DFT results

Crystal	System	Method	Remark	Principal ⁵³Cr hyperfine value (smallest in size) [MHz]	Principal ⁵³Cr hyperfine value (middle in size) [MHz]	Principal ⁵³Cr hyperfine value (largest in size) [MHz]	Core-polarization part of the isotropic ⁵³Cr hyperfine coupling [MHz]
ZnO	Cr incorporated on the Zn sublattice, charge +1, spin 3/2, about Cs symmetry, nucleus: Cr with 4 O at 1.88 to 1.92 Å, part of the defect and with the most spin	HSE06 hybrid DFT	transition-metal guests' couplings missed their lab check; the orbital term is left out, and may be large	22.8	23.1	36.2	52.0
MgO	Cr incorporated on the Mg sublattice, charge +1, spin 3/2, about Oh symmetry, nucleus: Cr with 6 O at 2.02 Å, part of the defect and with the most spin	HSE06 hybrid DFT	transition-metal guests' couplings missed their lab check; the orbital term is left out, and may be large	29.9	29.9	29.9	54.8